Calculated properties

Calculations on U3Fe2C5 [I4/mmm] with DFT-r2SCAN yield an interband ε2 at 3 eV of 15 and an interband ε2 at 5 eV of 7.6.
Calculations on Sr8Cu3In4N5 [Immm] with DFT-r2SCAN yield an interband ε2 at 3 eV of 13 and an interband ε2 at 5 eV of 3.7.
Calculations on MgTiRh2 [P4/mmm] with DFT-r2SCAN yield an interband ε2 at 3 eV of 22 and an interband ε2 at 5 eV of 11.
Calculations on Pt2Cu5 [C2/c] with DFT-r2SCAN yield an interband ε2 at 0.5 eV of 70, an interband ε2 at 0.75 eV of 42, an interband ε2 at 1 eV of 42, an interband ε2 at 1.25 eV of 35, an interband ε2 at 1.5 eV of 28 and an interband ε2 at 2 eV of 18.
Calculations on CeCu3Mn4O12 [Im-3] with r2SCAN+U yield an interband ε2 at 0.5 eV of 11, an interband ε2 at 0.75 eV of 5.9, an interband ε2 at 1 eV of 5.9, an interband ε2 at 1.25 eV of 3.7, an interband ε2 at 1.5 eV of 4.9 and an interband ε2 at 2 eV of 4.4.
Calculations on Hf4NiAs [I422] with DFT-r2SCAN yield an interband ε2 at 0.5 eV of 72, an interband ε2 at 0.75 eV of 63, an interband ε2 at 1 eV of 45, an interband ε2 at 1.25 eV of 37, an interband ε2 at 1.5 eV of 23 and an interband ε2 at 2 eV of 17.
Calculations on Sc3CSeF [P2_1/m] with DFT-r2SCAN yield an interband ε2 at 0.5 eV of 15, an interband ε2 at 0.75 eV of 7.9, an interband ε2 at 1 eV of 8.1, an interband ε2 at 1.25 eV of 6.8, an interband ε2 at 1.5 eV of 4.9 and an interband ε2 at 2 eV of 4.4.
With DFT-r2SCAN, we obtain for zirconium diantimonide [I4/mcm] an interband ε2 at 3 eV of 20 and an interband ε2 at 5 eV of 12.
With DFT-r2SCAN, we obtain for Cu4Au4In [I4/m] an interband ε2 at 3 eV of 8.9 and an interband ε2 at 5 eV of 5.1.
With DFT-r2SCAN, we obtain for YTi2Pt9 [P4/mmm] an interband ε2 at 0.5 eV of 21, an interband ε2 at 0.75 eV of 25, an interband ε2 at 1 eV of 36, an interband ε2 at 1.25 eV of 35, an interband ε2 at 1.5 eV of 32 and an interband ε2 at 2 eV of 38.
Calculations on TaAl4 [I4/m] with DFT-r2SCAN yield an interband ε2 at 0.5 eV of 43, an interband ε2 at 0.75 eV of 19, an interband ε2 at 1 eV of 15, an interband ε2 at 1.25 eV of 18, an interband ε2 at 1.5 eV of 18 and an interband ε2 at 2 eV of 31.
With DFT-r2SCAN, we obtain for SrPdIn6 [P4/mmm] an interband ε2 at 0.5 eV of 49, an interband ε2 at 0.75 eV of 36, an interband ε2 at 1 eV of 24, an interband ε2 at 1.25 eV of 24, an interband ε2 at 1.5 eV of 24 and an interband ε2 at 2 eV of 24.